Calculated properties

[hybrid DFT (HSE06)] c-Si, point defect Tc_i, charge 0, spin 1/2, about D2d symmetry, nucleus: Si with 4 Si at 2.33 to 2.36 Å, 4.78 Å from the atom with the most spin, mean of 4 alike (remark: sensitive to the k-mesh): net spin on the atom (in its Voronoi cell) = 0.004 electrons, net s spin on the atom (in its PAW sphere) = -0.001 electrons, net p spin on the atom (in its PAW sphere) = -0.003 electrons, net d spin on the atom (in its PAW sphere) = 0.002 electrons
[r2SCAN on HSE06 geometries] 4H-SiC (P63mc), Y on Si's site, 4H polytype, charge 0, spin 1/2, on the quasi-cubic site of Si, about Cs symmetry, nucleus: C with 3 Si at 1.85 to 1.88 Å and 1 Y at 2.23 Å, with the most spin: net spin on the atom (in its Voronoi cell) = 0.532 electrons
[PBEsol on HSE06 geometries] HfO2 (Pca21), Si on Hf's site, charge -1, spin 1/2, about C1 symmetry, nucleus: Si with 3 O at 1.68 to 1.71 Å, part of the defect and with the most spin (remark: the electron may be partly the host's own): net spin on the atom (in its Voronoi cell) = 0.552 electrons